Computed values

1. hexagonal Ta₂W₃C₅ [P6̄m2], Vac_C× (next to 6 Ta), 40-site supercell: r²SCAN density of states within about 0.4 eV of the Fermi level 0.344 states/eV per atom
2. orthorhombic TaMo₃ [Immm]: r2SCAN+SOC density of states within about 0.4 eV of the Fermi level 0.479 states/eV per atom
3. Fe3B [Pnma]: r²SCAN density of states within about 0.4 eV of the Fermi level 0.469 states/eV per atom, spin polarisation near the Fermi level -38.70 %, largest spin moment on one atom 2.736 μB
4. triclinic Ru₃Ir₂Cu₂Al₃ [P1̄], Ru_Ir×, 30-site supercell: HSE density of states within about 0.4 eV of the Fermi level 0.634 states/eV per atom
5. monoclinic Ta₂W₃Mo₂ [C2/m], Mo_W× (8-fold site), 28-site supercell: GGA-PBEsol density of states within about 0.4 eV of the Fermi level 0.543 states/eV per atom
6. cubic HoCu₂In [Fm3̄m]: GGA-PBEsol density of states within about 0.4 eV of the Fermi level 1.623 states/eV per atom, spin polarisation near the Fermi level -72.58 %, largest spin moment on one atom 3.645 μB
7. trigonal CrHfCN [P3m1]: GGA-PBEsol density of states within about 0.4 eV of the Fermi level 0.525 states/eV per atom, spin polarisation near the Fermi level 54.82 %, largest spin moment on one atom 2.031 μB
8. cubic YNi₄In [F4̄3m], Nᵢ×, 24-site supercell: r²SCAN density of states within about 0.4 eV of the Fermi level 0.725 states/eV per atom
9. La6Ge2Te3S [P-1], neutral La vacancy (next to 1 Ge, 2 S and 3 Te), 36-atom cell: GGA-PBEsol density of states within about 0.4 eV of the Fermi level 0.347 states/eV per atom
10. rhombohedral In₃Sn₃Se₈ [R3̄m], Cl_Se (next to 1 In and 3 Sn), substitution level 1/16: LDA density of states within about 0.4 eV of the Fermi level 0.279 states/eV per atom
11. orthorhombic Ta₃WS₆Se₂ [Imm2]: r2SCAN+D3(BJ) density of states within about 0.4 eV of the Fermi level 0.480 states/eV per atom
12. tetragonal Ta₃NbV₂C₆ [P4mm], Va_C× (next to 1 Nb and 5 Ta), 48-site supercell: HSEsol density of states within about 0.4 eV of the Fermi level 0.339 states/eV per atom
13. tetragonal YCuIn₅ [P4/mmm], Yᵢ×, 28-site supercell: HSEsol density of states within about 0.4 eV of the Fermi level 0.327 states/eV per atom
14. hexagonal Hf₆PtAl₂ [P6̄2m], Zn_Al, substitution level 1/6: GGA-PBEsol density of states within about 0.4 eV of the Fermi level 0.895 states/eV per atom
15. SrPd2SiAs [I4mm], neutral As vacancy, 25-atom cell: optB88-vdW density of states within about 0.4 eV of the Fermi level 0.489 states/eV per atom
16. orthorhombic WHg₂TlF₆ [Immm]: HSE density of states within about 0.4 eV of the Fermi level 0.299 states/eV per atom
17. trigonal Hf₃Zr₃NiBi₂ [P31m], Vac_Hf×, 27-site supercell: SCAN density of states within about 0.4 eV of the Fermi level 0.775 states/eV per atom
18. Y3Cu4Si3Ge [Imm2]: r²SCAN density of states within about 0.4 eV of the Fermi level 0.217 states/eV per atom, energy of mixing from Y3Cu4Si4 and Y3Cu4Ge4 in the Immm structure -3.028 meV/atom
19. tetragonal Rh₄Cu₅ [I4/mmm]: AM05 density of states within about 0.4 eV of the Fermi level 1.115 states/eV per atom
20. Sr2ZrAlO6 [Fm-3m]: GGA-PBEsol density of states within about 0.4 eV of the Fermi level 0.487 states/eV per atom
21. monoclinic Y₂Fe₂CSn₂ [C2/m], Ru_Fe, substitution level 1/8: r²SCAN density of states within about 0.4 eV of the Fermi level 0.545 states/eV per atom
22. Ca3Mg8La [R3m], Mn substituting for Mg (site 1 of 4), 1 in 32: GGA-PBEsol density of states within about 0.4 eV of the Fermi level 0.779 states/eV per atom, spin polarisation near the Fermi level -4.54 %, net spin moment of the cell 3.941 μB, largest spin moment on one atom 3.993 μB
23. monoclinic Mg₂Y₃Au₂AgIn [Cm]: WC density of states within about 0.4 eV of the Fermi level 0.674 states/eV per atom
24. tetragonal CaIrAl₄Si₂ [P4/mmm]: GGA-PBEsol density of states within about 0.4 eV of the Fermi level 0.222 states/eV per atom
25. monoclinic Ta₂CrS₅Se [Cm], P_Se, substitution level 1/4: vdW-DF-cx density of states within about 0.4 eV of the Fermi level 0.459 states/eV per atom, spin polarisation near the Fermi level -39.60 %, net spin moment of the cell 8.013 μB, largest spin moment on one atom 1.869 μB
26. cubic V₆CrGe [Pm3̄], Va_V×, 32-site supercell: r2SCAN+rVV10 density of states within about 0.4 eV of the Fermi level 0.966 states/eV per atom
27. orthorhombic NbRu₃Ni₂Al₄ [Amm2]: r²SCAN density of states within about 0.4 eV of the Fermi level 0.447 states/eV per atom
28. orthorhombic Hf₂TaAg [Ama2]: BEEF-vdW density of states within about 0.4 eV of the Fermi level 0.807 states/eV per atom
29. tetragonal RhCo₆Pt [P4/mmm]: r²SCAN density of states within about 0.4 eV of the Fermi level 0.766 states/eV per atom, spin polarisation near the Fermi level -66.61 %, largest spin moment on one atom 2.111 μB
30. CaMgGa2 [P4/mmm], Sn substituting for Ga, 1 in 16: HSE12 density of states within about 0.4 eV of the Fermi level 0.279 states/eV per atom
31. cubic Au₁₂Ge [Im3̄], Pd_Au, substitution level 1/24: HSE (remark: doubtful) density of states within about 0.4 eV of the Fermi level 0.303 states/eV per atom
32. trigonal Ti₃TaNb₂Ru₆ [P3̄m1], Vac_Ru× (next to 4 Nb and 4 Ti), 36-site supercell: HSE12s density of states within about 0.4 eV of the Fermi level 0.415 states/eV per atom